| Crystal | Space group | Theory | Magnetic moment per atom [Bohr magnetons per atom] |
|---|---|---|---|
| MgNi$_{2}$Zn | I4/mmm, No. 139 | DFT (r2SCAN) | 0.0 |
| Th2C2N | C2/m | DFT (r2SCAN) | 0.0 |
| LaAgCdP$_{2}$ | P3m1, No. 156 | DFT (r2SCAN) | 0.0 |
| Zr$_{5}$Ge$_{3}$C | P6$_{3}$/mcm, No. 193 | DFT (r2SCAN) | 0.0 |
| LiRhBeAl | F$\bar{4}$3m, No. 216 | DFT (PBE) | 0.0 |
| Pa$_{2}$Ni | I4/mcm, No. 140 | DFT (r2SCAN) | 0.0 |
| SrAu2GaSi | P4/nmm | DFT (r2SCAN) | 0.0 |
| Mg$_{3}$Al$_{3}$C$_{3}$N | P3m1, No. 156 | DFT (r2SCAN) | 0.0 |
| GeCl$_{3}$ | R$\bar{3}$, No. 148 | r²SCAN+D4 | 0.0 |
| CsGeSiH | P3m1, No. 156 | DFT (r2SCAN) | 0.0 |
| 1T'-TaTe2 | C2/m | optB86b-vdW | 0.0 |
| CsBi$_{2}$F$_{7}$ | Cmm2, No. 35 | DFT (r2SCAN) | 0.0 |
| Na11Te4F3 | I-4m2 | DFT (r2SCAN) | 0.0 |
| CoTe2 | Pnnm | DFT (LDA) | 0.0 |
| LiCu$_{2}$AlP$_{2}$ | P$\bar{3}$m1, No. 164 | DFT (r2SCAN) | 0.0 |
| LaLuHgCd | F$\bar{4}$3m, No. 216 | DFT (r2SCAN) | 0.0 |
| Ba$_{2}$Ag$_{3}$Ge$_{5}$ | P$\bar{4}$m2, No. 115 | DFT (r2SCAN) | 0.0 |
| HgInSbTe | Pmm2 | r²SCAN+rVV10 | 0.0 |
| Cs6OSe2 | Fm-3m | r²SCAN+rVV10 | 0.0 |
| full-Heusler Fe$_{2}$VSi | - | DFT (r2SCAN) | 0.0 |
| Ca$_{2}$BN$_{2}$(N$_{3}$) | C2/m, No. 12 | hybrid DFT (HSE06) | 0.0 |
| Tl$_{2}$O (thallium(I) oxide) | P$\bar{3}$m1, No. 164 | DFT (r2SCAN) | 0.0 |
| La$_{7}$Th$_{8}$Al$_{5}$ | P4/m, No. 83 | DFT (r2SCAN) | 0.0 |
| sulphotsumoite (Bi$_{3}$Te$_{2}$S) | - | r²SCAN+rVV10 | 0.0 |